Computed values

formula & system & functional & remark & result \\
\hline
regular Si–O bond near the interface in a HfO$_2$/SiO$_2$/Si(110) stack & 1.0 Å into the amorphous SiO2 from interface 1, the upper (110) face of Si against SiO2, total charge 0, reaction: among the atoms of Si-O + H2, a step that breaks H-H and forms O-H and Si-H & r2SCAN+rVV10 & one path at one site in one model; a more direct path may be much lower; may include a change elsewhere in the stack; the reactants have a lower arrangement; not checked against measurements & forward barrier 1.33 eV \\
O DB with two Hf back bonds near the amorphous HfO$_2$/monolayer WS$_2$ interface & 1.2 Å into the amorphous HfO2 from interface 1, total charge 0, reaction: O-H + H′2 → O-H′ + HH′ & HISS & one path at one site in one model; not checked against measurements & forward barrier 1.36 eV; reverse barrier 1.36 eV; reaction energy (final less initial state) 0.00 eV \\